DFT results

formula; space group; case; functional; remark; result
monoclinic HfO2; -; iridium interstitial defect, total magnetization (μB): 0 for q = +3, 1 for q = +2; HISS; "a lower electronic state was found; an unsure charge correction; from an extrapolated curve; such barriers missed their lab check, and real ones can be far lower"; electron capture barrier Eb (classical, CCD, initial charge state q = +3) 0.26 eV
OH-terminated amorphous SiO2 (4.1 OH nm⁻²); -; "MoO2Cl2 adsorbed on a full inhibitor layer of acetic acid (bound by AcOH + OH* → C2H3O2* + H2O; 3.4 per nm²), 1.45 nm² supercell"; rev-vdW-DF2//r²SCAN+rVV10; "not checked against measurements; one patch of a glass that a learned potential made; the slab has a lower form"; molecular adsorption energy (negative if bound) -0.61 eV
bare Si(100) p(2×2) surface with tilted dimers; -; Pt atom (bonded to 4 C, and to Si of the surface) of intact adsorbed Pt(MeCp)Me3, areal coverage of 0.85 per square nanometer; r²SCAN ΔSCF on r²SCAN+rVV10 geometries; "not checked against measurements; partly dissociated, with a bond stretched by over 18%; at best metastable, as a reacted form is lower; less sure, as electrons probably drifted into a level that the hole pulls down; less sure for a transition metal in a compound"; "core-level Pt 4f7/2 binding-energy shift (relative to Pt bonded to 8 C in gaseous Pt(MeCp)Me3) -0.43 eV; final-state (screening) part of the Pt 4f7/2 shift (relative to Pt bonded to 8 C in gaseous Pt(MeCp)Me3) -1.74 eV"
gaseous Rh(iPr-amd)(CO)2; -; name: dicarbonyl(N,N'-diisopropylacetamidinato)rhodium; ωB97X-D3(BJ); -; "central atom–ligand distance d(Rh–N) 2.075 Å; central atom–ligand distance d(Rh–C) 1.865 Å; C-Rh-C bond angle 91 degrees; smallest C–Rh–N bond angle 102 degrees; largest ∠C–Rh–N 166 degrees; N-Rh-N bond angle 64 degrees"
H interstitial defect in a low-density amorphous InGaZnO4 network (5.24 g cm⁻³); -; average over samples; DD-PBE0 + transition-state theory with r²SCAN prefactors; "a learned potential made the glass; the activation energy is too high, to judge by measurements"; Arrhenius Ea of defect diffusivity D, charge +1, 100–400 °C 1.25 eV
TaMoN; P4/nmm; r2SCAN structure; LAK + Boltzmann transport with a constant mean free path; "not checked against measurements; the lattice has imaginary phonons at 295 K in one or more functionals"; "three-axis-averaged transverse orbital Δρ/ρ(0) at Bℓ = 100 T nm (ℓ the mean free path) 1.3 %; three-axis-averaged transverse orbital Δρ/ρ(0) at Bℓ = 1000 T nm (ℓ the mean free path) 35 %; relative resistivity change from orbital motion in a longitudinal magnetic field, averaged over three axes at Bℓ = 100 T nm 0.57 %; relative resistivity change from orbital motion in a longitudinal magnetic field, averaged over three axes at Bℓ = 1000 T nm 6.0 %"
Ta(CH3)Cl2(ads) → Ta(CH3)Cl(ads) + Cl(ads) on Si-terminated TaSi2(10-12); -; -; harmonic transition-state theory on rev-vdW-DF2; this method missed its lab check on barriers; 300 °C reverse rate constant per site at unit coverages, log10(k/s⁻¹) 8.7
indium zinc oxide (amorphous, 1 In per 3 Zn); -; "O atom (bonded to 1 In and 3 Zn; 3.25 Å from the defect) at interstitial H (charge -1; as H on metal; nearest metals Zn at 1.7 Å, Zn at 1.8 Å, Zn at 2.5 Å, Zn at 2.6 Å and Zn at 3.0 Å)"; LAK on r²SCAN geometries; "such values missed their lab check; a learned potential made the glass; usually not the lowest form at this charge; includes a lasting rearrangement of the glass; the sign means little, as η is near 1"; ¹⁷O QCC (C_Q) -3.16 MHz
4H-SiC (P63mc) with Sb on 1.56% of the Si sites (7.6×10²⁰ cm⁻³); -; periodic array of neutral dopants, site beside 4 C (hexagonal), at the undoped r2SCAN lattice, site symmetry 3m, no spin-orbit coupling; HSE06 on r²SCAN geometries; "not checked against measurements; another form is close in energy, and other methods may prefer it"; "dopant-induced VB edge shift (host-core reference) -0.029 eV; spectral weight PKm(k) of the valence band edge state 99 %; projection of the VBM state onto Sb 0.6 %; ΔEC on doping (host-core aligned) -0.076 eV; spectral weight retained by the conduction band edge 97 %; Sb contribution to the conduction band minimum 5.9 %"
amorphous In-Ga oxide (In:Ga = 1:1); -; "O atom (neighbours Ga at 1.83 Å (which has 4 O), Ga at 1.92 Å (4 O), In at 2.12 Å (5 O); 3.94 Å from the defect) at an O vacancy (charge +2; the missing O was bonded to 1 In and 2 Ga; nearest metals Ga at 1.7 Å, Ga at 1.8 Å, In at 2.1 Å, Ga at 3.0 Å and Ga at 3.2 Å)"; HSE06 ΔSCF on r²SCAN geometries; "not checked against measurements; a learned potential made the glass; without the cell's charged background, about 0.2 eV higher per unit of positive charge"; O 1s core-level shift (CLS) from the mean O binding energy in the pristine film 0.55 eV
cubic diamond (C); -; vacancy, total magnetization (μB): 0 for q = +2, 1 for q = +1; DD-r²SCAN; such values missed their lab check; "classical (Franck-Condon) emission energy for radiative electron capture at charge +2 5.23 eV; vertical absorption energy for exciting an electron from the defect at charge +1 to the conduction band 5.48 eV; vertical PL energy, valence band hole captured by the defect at q = +1 0.11 eV; vertical valence-band-to-defect transition energy, initial charge +2 0.36 eV"
4H-SiC; -; complex formed by a silicon-site vacancy and a fluorine atom occupying a carbon lattice site, ground-state structure at each charge state q; r2SCAN; not checked against measurements; "relaxation volume ΔV_rel of the 0 charge state 3.6 Å3; slope of the defect formation energy versus biaxial strain in the (001) plane (tensile positive) for charge state 0 -55 meV/%; strain sensitivity of the defect formation energy under [100] uniaxial tensile stress, signed minimum over orientations (q = 0) -44 meV/%; strain sensitivity of the defect formation energy under [100] uniaxial tensile stress, signed maximum over orientations (q = 0) 15 meV/%"
a-Al2SiO5; -; reaction Si-O + H2O → Si-OH + H-O of one molecule with one Si-O bond, at one 1.61 Å bond chosen for a low-energy saddle point, where the Si under attack has 4 O neighbours and the leaving O has 1 Si and 1 Al, its other bond lying at 122° to this one; r²SCAN+rVV10; "a learned potential made the glass; other bonds change too; the attacked bond doesn't fully break"; "ZPE correction to the TS energy (relative to the gas-phase molecule and the empty glass) 0.01 eV; ZPE correction to ΔE_rxn (relative to the separated gas molecule and glass) 0.13 eV"
amorphous In-Ga-Zn-O (In:Ga:Zn = 4:1:1); -; O atom (bonded to 4 In at 2.11 to 2.63 Å), defect-free, melt-quenched sample 4; LAK on r²SCAN geometries; "such values missed their lab check; a learned potential made the glass"; ¹⁷O QCC (C_Q) -3.14 MHz
hydroxylated rutile SnO2(110), with 4.7 terminal OH and 4.7 bridging OH per nm², after adsorbing 6.2 HCl per nm²; -; 1.29 nm² cell; RPBE//r²SCAN+rVV10; sensitive to the slab's thickness; vacuum-level shift ΔE_vac from the unmodified surface, with the slab-interior potential as reference 1.14 eV
the gas-phase dissociative ionization e⁻ + InBr → In⁺ + Br + 2 e⁻; -; -; r²SCAN-D4//ωB97X-D3(BJ); not checked against measurements; thermodynamic threshold energy at 0 K 9.85 eV
NaHg; Cmcm, No. 63; r2SCAN-relaxed structure, c < a < b; HSE06 + Boltzmann transport with a constant mean free path; "the same calculation in r2SCAN missed its lab check; so anisotropic that a polycrystal's value can lie far from the mean"; "apparent carrier conc. n_Hall at 295 K (from magnitude of avg. RH) 1.46 ×10²² cm⁻³; 295 K Hall mobility per nm of MFP 2.37 cm² V⁻¹ s⁻¹"
B2 NiAl; -; iron atom occupying an aluminum lattice site; PBEsol; not checked against measurements; "ΔEf at a hydrostatic volume change ΔV/V0 = -1.5% -22 meV; ΔEf at a hydrostatic volume change ΔV/V0 = +1.5% 21 meV; formation energy relative to the unstrained crystal at -2% biaxial strain in the (001) plane -46 meV; formation energy relative to the unstrained crystal at +2% biaxial strain in the (001) plane 0 meV; strain-induced shift in formation energy, uniaxial stress along [100], ε = -1% -5 meV; strain-induced shift in formation energy, uniaxial stress along [100], ε = +1% 1 meV"
electron-induced loss of a singly charged hydrogen cation from gas-phase CHF2OCH3 leaving neutral CH3OCF2 and 2 free electrons; -; parent molecule: difluoromethyl methyl ether; r²SCAN-D4//ωB97X-D3(BJ); -; thermodynamic threshold energy at 0 K 17.76 eV
Mo(110) (clean surface); -; "reaction Ru(EtCp)2 → C14H17Ru* + H* (by C-H scission; Ru(EtCp)2 = bis(ethylcyclopentadienyl)ruthenium) at a full inhibitor layer of bis(dimethylamino)dimethylsilane (bound by SiMe2(NMe2)2 → SiC6H17N2* + ½ H2; 2.0 per nm²), less one molecule per cell,, 1.54 nm² periodic slab, gas held at 10 Pa"; transition-state theory on rev-vdW-DF2//r²SCAN+rVV10; "not checked against measurements; an unconfirmed saddle; the inhibitors move aside, over an unknown barrier; with estimated vibrations"; "log10(k_rev/s⁻¹) at 250 °C 11.8; log10 of the fraction of impinging molecules that react at 250 °C 0.0"
gas-phase reaction SeH(OMe) → Se + MeOH; -; -; ωB97M(2)//PBE0-D3(BJ); "not checked against measurements; the products need a change of spin"; ΔH‡_298K for a single step 166.8 kJ/mol
amorphous In-Ga-Zn-O (In:Ga:Zn = 10:1:1); -; "O atom (bonded to 3 In and 1 Zn; 3.20 Å from the defect) at an O vacancy (charge +2; the missing O was bonded to 3 In; nearest metals In at 1.9 Å, In at 2.2 Å, In at 2.6 Å, In at 3.5 Å and In at 3.7 Å)"; r2SCAN; "not checked against measurements; a learned potential made the glass; the structure isn't a minimum in HSE06; includes a lasting rearrangement of the glass; without the cell's charged background, about 0.2 eV higher per unit of positive charge; with the core hole its sign may differ"; "initial-state O 1s core-level shift (CLS) from the mean O binding energy in the defect-free film 0.31 eV; initial-state O 1s core-level shift (CLS) from the same atom's binding energy in the pristine structure 0.11 eV"
AlH3(N(CH3)3) adsorbed on Al-terminated θ-CuAl2(001) precovered with 8.2 Cl per nm²; -; surface cell area 1.46 nm²; rev-vdW-DF2; the surface itself rearranges; "q_Bader(ads) -0.06 e; adsorption-induced work function change -1.00 eV; maximum harmonic vibrational wavenumber of the adsorbate 3071 cm⁻¹"
In_Sn defect in a free-standing SnO monolayer; -; -; rev-vdW-DF2; not checked against measurements; neutral defect formation energy (solid indium and α-tin references) 0.95 eV